| crystal | case | functional | remark | result |
|---|---|---|---|---|
| formation of Mo(OH)₂I₂ from MoO₂I₂ and H₂ via gas-phase addition | - | ωB97M-V//ωB97X-D3(BJ) | - | Eckart tunneling factor at the highest transition state (100 °C, singlet path) 980; Eckart tunneling factor at the highest transition state (200 °C, singlet path) 15; Eckart tunneling factor at the highest transition state (300 °C, singlet path) 4.5; Eckart tunneling factor at the highest transition state (400 °C, singlet path) 2.7 |
| gas-phase reaction Ti(N(CH3)2)4 + cyclo[NHSiH2NHSiH2] → Ti(cyclo[NSiH2NHSiH2])(N(CH3)2)3 + HN(CH3)2 | second reactant: a molecular model of a silazane ring of two Si; surface modeled: silicon nitride | ωB97M-V//ωB97X-D3(BJ) | - | Eckart tunneling factor at the highest transition state (100 °C) 2.5; Eckart tunneling factor at the highest transition state (200 °C) 1.8; Eckart tunneling factor at the highest transition state (300 °C) 1.5; Eckart tunneling factor at the highest transition state (400 °C) 1.3 |
| the gas-phase protolysis MoO2Br2 + CH3OH → MoO2(CH3O)Br + HBr | - | ωB97M-V//ωB97X-D3(BJ) | - | Eckart tunneling factor at the highest transition state (100 °C) 1.3; Eckart tunneling factor at the highest transition state (200 °C) 1.2; Eckart tunneling factor at the highest transition state (300 °C) 1.1; Eckart tunneling factor at the highest transition state (400 °C) 1.1 |
| homogeneous gas reaction in which Pt(PF₃)₃ oxidatively adds HCl to afford PtHCl(PF₃)₃ | - | ωB97M-V//ωB97X-D3(BJ) | - | Eckart tunneling factor at the highest transition state (100 °C) 1.6; Eckart tunneling factor at the highest transition state (200 °C) 1.3; Eckart tunneling factor at the highest transition state (300 °C) 1.2; Eckart tunneling factor at the highest transition state (400 °C) 1.2 |
| the gas-phase oxidative addition Rh(C2H4)(acac) + SiH2Cl2 → Rh(SiH2Cl)(C2H4)(acac)Cl | acac: acetylacetonate | ωB97M-V//ωB97X-D3(BJ) | - | Eckart tunneling factor at the highest transition state (100 °C) 1; Eckart tunneling factor at the highest transition state (200 °C) 1; Eckart tunneling factor at the highest transition state (300 °C) 1; Eckart tunneling factor at the highest transition state (400 °C) 1 |
| gas-phase reaction SiH₂Cl₂ + N₂H₄ → SiH₂ClNHNH₂ + HCl | - | ωB97M-V//ωB97X-D3(BJ) | - | Eckart tunneling factor at the highest transition state (100 °C) 1; Eckart tunneling factor at the highest transition state (200 °C) 1; Eckart tunneling factor at the highest transition state (300 °C) 1; Eckart tunneling factor at the highest transition state (400 °C) 1 |
| gas-phase reaction ZrCl₄ + HI → ZrCl₃I + HCl | - | ωB97M-V//ωB97X-D3(BJ) | - | Eckart tunneling factor at the highest transition state (100 °C) 1.2; Eckart tunneling factor at the highest transition state (200 °C) 1.1; Eckart tunneling factor at the highest transition state (300 °C) 1.1; Eckart tunneling factor at the highest transition state (400 °C) 1 |
| formation of V(OH)₂Cl₃ from VOCl₃ and H₂O via gas-phase addition | - | ωB97M-V//ωB97X-D3(BJ) | - | Eckart tunneling factor at the highest transition state (100 °C) 4.3; Eckart tunneling factor at the highest transition state (200 °C) 2.3; Eckart tunneling factor at the highest transition state (300 °C) 1.7; Eckart tunneling factor at the highest transition state (400 °C) 1.5 |
| the gas-phase reaction Si(CH3)2(N(CH3)2)2 + HOSiH2OSiH2OH → Si(CH3)2(N(CH3)2)(OSiH2OSiH2OH) + HN(CH3)2 | second reactant: a molecular model of a pair of neighbouring silanols; surface modeled: silica | ωB97M-V//ωB97X-D3(BJ) | - | Eckart tunneling factor at the highest transition state (100 °C) 1; Eckart tunneling factor at the highest transition state (200 °C) 1; Eckart tunneling factor at the highest transition state (300 °C) 1; Eckart tunneling factor at the highest transition state (400 °C) 1 |
| gas-phase reaction WCl5 + Si(OH)(OSiH3)3 → W(OSi(OSiH3)3)Cl4 + HCl | second reactant: a molecular model of a lone silanol; surface modeled: silica | ωB97M-V//ωB97X-D3(BJ) | - | Eckart tunneling factor at the highest transition state (100 °C) 1; Eckart tunneling factor at the highest transition state (200 °C) 1; Eckart tunneling factor at the highest transition state (300 °C) 1; Eckart tunneling factor at the highest transition state (400 °C) 1 |
| gas-phase reaction MoOCl4 + Si(OH)(CH3)(OSiH3)2 → Mo(OSi(CH3)(OSiH3)2)(OH)Cl4 | second reactant: a molecular model of a silanol beside a methyl; surface modeled: a low-k organosilicate | ωB97M-V//ωB97X-D3(BJ) (ωB97X-V for some structures) | - | Eckart tunneling factor at the highest transition state (100 °C) 2.6; Eckart tunneling factor at the highest transition state (200 °C) 1.8; Eckart tunneling factor at the highest transition state (300 °C) 1.5; Eckart tunneling factor at the highest transition state (400 °C) 1.3 |
| gas-phase abstraction Pt(CH3)2(cod) + H → Pt(cyclo[CH2CH2CHCHCH2CHCHCH])(CH3)2 + H2 | cod: 1,5-cyclooctadiene | ωB97M-V//ωB97X-D3(BJ) | - | Eckart tunneling factor at the highest transition state (100 °C) 3.4; Eckart tunneling factor at the highest transition state (200 °C) 2.2; Eckart tunneling factor at the highest transition state (300 °C) 1.7; Eckart tunneling factor at the highest transition state (400 °C) 1.5 |
| gas-phase ligand-exchange reaction Rh(CH₂CHCH₂)₃ + AlI₃ → Rh(CH₂CHCH₂)₂I + Al(CH₂CHCH₂)I₂ | - | ωB97M-V//ωB97X-D3(BJ) | - | Eckart tunneling factor at the highest transition state (100 °C) 1; Eckart tunneling factor at the highest transition state (200 °C) 1; Eckart tunneling factor at the highest transition state (300 °C) 1; Eckart tunneling factor at the highest transition state (400 °C) 1 |
| gas-phase silylation reaction SiH₂I₂ + Si₂H₆ → SiH₃SiH₂I + SiH₃I | - | ωB97M-V//ωB97X-D3(BJ) | - | Eckart tunneling factor at the highest transition state (100 °C) 1; Eckart tunneling factor at the highest transition state (200 °C) 1; Eckart tunneling factor at the highest transition state (300 °C) 1; Eckart tunneling factor at the highest transition state (400 °C) 1 |
| gas-phase silylation reaction NbCl₅ + SiHCl₃ → Nb(SiCl₃)Cl₄ + HCl | - | ωB97M-V//ωB97X-D3(BJ) | - | Eckart tunneling factor at the highest transition state (100 °C) 1.1; Eckart tunneling factor at the highest transition state (200 °C) 1.1; Eckart tunneling factor at the highest transition state (300 °C) 1; Eckart tunneling factor at the highest transition state (400 °C) 1 |
| gas-phase reaction SiCl3(CH2CH2CH3) + Si(OH)(CH3)(OSiH3)2 → Si(CH3)(OSiH3)2(OSiCl2(CH2CH2CH3)) + HCl | second reactant: a molecular model of a silanol beside a methyl; surface modeled: a low-k organosilicate | ωB97M-V//ωB97X-D3(BJ) | - | Eckart tunneling factor at the highest transition state (100 °C) 1; Eckart tunneling factor at the highest transition state (200 °C) 1; Eckart tunneling factor at the highest transition state (300 °C) 1; Eckart tunneling factor at the highest transition state (400 °C) 1 |
| the gas-phase abstraction AlH(CH3)2 + CH3 → AlH(CH2)(CH3) + CH4 | - | ωB97M-V//ωB97X-D3(BJ) | - | Eckart tunneling factor at the highest transition state (100 °C) 8.1; Eckart tunneling factor at the highest transition state (200 °C) 3.3; Eckart tunneling factor at the highest transition state (300 °C) 2.2; Eckart tunneling factor at the highest transition state (400 °C) 1.8 |
| gas-phase reaction B(CH₃)₃ + HCOOH → B(CH₃)₂(OCHO) + CH₄ | - | ωB97M-V//ωB97X-D3(BJ) | - | Eckart tunneling factor at the highest transition state (100 °C) 2.9; Eckart tunneling factor at the highest transition state (200 °C) 1.9; Eckart tunneling factor at the highest transition state (300 °C) 1.5; Eckart tunneling factor at the highest transition state (400 °C) 1.4 |
| the gas-phase protolysis Ir(MeCp)(chd) + HI → Ir(chd)I + MeCpH | MeCpH: 1-methylcyclopentadiene, chd: 1,3-cyclohexadiene | ωB97M-V//ωB97X-D3(BJ) | - | Eckart tunneling factor at the highest transition state (100 °C) 1; Eckart tunneling factor at the highest transition state (200 °C) 1; Eckart tunneling factor at the highest transition state (300 °C) 1; Eckart tunneling factor at the highest transition state (400 °C) 1 |
| gas-phase reaction HfCp2Cl2 + Si(OH)(NH2)3 → Hf(OSi(NH2)3)CpCl2 + CpH | second reactant: a molecular model of a silanol on nitride; surface modeled: silicon nitride | ωB97M-V//ωB97X-D3(BJ) | another of the model's groups binds in the highest saddle, which may lie too low | Eckart tunneling factor at the highest transition state (100 °C) 2.1; Eckart tunneling factor at the highest transition state (200 °C) 1.6; Eckart tunneling factor at the highest transition state (300 °C) 1.4; Eckart tunneling factor at the highest transition state (400 °C) 1.3 |
| gas-phase silylation reaction AlH(CH₃)₂ + SiH₂Cl₂ → AlH(SiHCl₂)(CH₃) + CH₄ | - | ωB97M-V//ωB97X-D3(BJ) | - | Eckart tunneling factor at the highest transition state (100 °C) 4.3; Eckart tunneling factor at the highest transition state (200 °C) 2.3; Eckart tunneling factor at the highest transition state (300 °C) 1.7; Eckart tunneling factor at the highest transition state (400 °C) 1.5 |
| the gas-phase abstraction TiF4 + CH3 → TiF3 + CH3F | - | ωB97M-V//ωB97X-D3(BJ) | - | Eckart tunneling factor at the highest transition state (100 °C) 2.3; Eckart tunneling factor at the highest transition state (200 °C) 1.6; Eckart tunneling factor at the highest transition state (300 °C) 1.4; Eckart tunneling factor at the highest transition state (400 °C) 1.3 |
| gas-phase protolysis WH2Cp2 + HI → WH2CpI + CpH | - | ωB97M-V//ωB97X-D3(BJ) | - | Eckart tunneling factor at the highest transition state (100 °C) 1; Eckart tunneling factor at the highest transition state (200 °C) 1; Eckart tunneling factor at the highest transition state (300 °C) 1; Eckart tunneling factor at the highest transition state (400 °C) 1 |
| the gas-phase reaction Ru(tmm)(CO)2 + HOSiH2OSiH2OH → RuH(OSiH2OSiH2OH)(tmm)(CO)2 | second reactant: a molecular model of a pair of neighbouring silanols; surface modeled: silica; tmm: trimethylenemethane | ωB97M-V//ωB97X-D3(BJ) | - | Eckart tunneling factor at the highest transition state (100 °C, singlet path) 1; Eckart tunneling factor at the highest transition state (200 °C, singlet path) 1; Eckart tunneling factor at the highest transition state (300 °C, singlet path) 1; Eckart tunneling factor at the highest transition state (400 °C, singlet path) 1 |